## cubic LaTe(100) on a cubic ZrO2(111) substrate
r²SCAN+rVV10 with HSE06 band edges results
remark: this method failed a lab check: a barrier's change between two metals on one substrate
φBn: 0.32 eV
φBp: 4.67 eV

## interface between Hf0.7Si0.3O1.45N0.36 and 4H-SiC
r²SCAN with hybrid band edges results
remark: a learned potential made the glass; this method failed a lab check: barrier for electrons
electron barrier height: 0.972 eV

## Na/CdTe(001) metal-semiconductor junction
r²SCAN with HSE06 band edges results
remark: this method failed a lab check: a barrier's change between two contacts on one III–V crystal; this method failed a lab check: a barrier's change between two nitrides or other such compounds on Si or Ge
φBn: -0.47 eV
φBp: 1.71 eV

## Nb/GaSb(110) metal-semiconductor junction
r²SCAN with HSE06 band edges results
remark: this method failed a lab check: a barrier's change between two contacts on one III–V crystal; this method failed a lab check: a barrier's change between two nitrides or other such compounds on Si or Ge
φBn: 0.23 eV
φBp: 0.30 eV

## Ho on CdTe(110)
r²SCAN with HSE06 band edges results
remark: this method failed a lab check: a barrier's change between two contacts on one III–V crystal; this method failed a lab check: a barrier's change between two nitrides or other such compounds on Si or Ge; 4f levels left out
φBn: -0.17 eV
φBp: 1.42 eV

## orthorhombic NiB(110) on a rhombohedral LaCuO2(01-12) substrate
r²SCAN+rVV10 with HSE06 band edges results
remark: this method failed a lab check: a barrier's change between two metals on one substrate
φBn: 1.88 eV
φBp: 1.93 eV

## orthorhombic Fe3Al2Si4(010) on a cubic CdS(110) substrate
r²SCAN+rVV10 with HSE06 band edges results
remark: this method failed a lab check: a barrier's change between two metals on one substrate
φBn: -0.04 eV
φBp: 2.15 eV

## hexagonal Er(10-10) on a SiO2(001) [P41212] substrate
r²SCAN+rVV10 with HSE06 band edges results
remark: this method failed a lab check: a barrier's change between two metals on one substrate; 4f levels left out
φBn: 2.12 eV
φBp: 5.44 eV

## RuO2/AlGaAs2(110) metal-semiconductor junction
r²SCAN with HSE06 band edges results
remark: this method failed a lab check: a barrier's change between two contacts on one III–V crystal; this method failed a lab check: a barrier's change between two nitrides or other such compounds on Si or Ge
φBn: 1.27 eV
φBp: 0.47 eV

## C49-TiSi2/Ge(111) metal-semiconductor junction
r²SCAN with HSE06 band edges results
φBn: 0.65 eV
φBp: 0.01 eV

## W(110)/GaPO4(01−12)
r²SCAN+rVV10 with HSE06 band edges results
φBn: 2.57 eV

## Ti/O-terminated diamond(001) metal-semiconductor junction
r²SCAN with HSE06 band edges results
remark: this method failed its lab check
φBn: 3.03 eV
φBp: 2.27 eV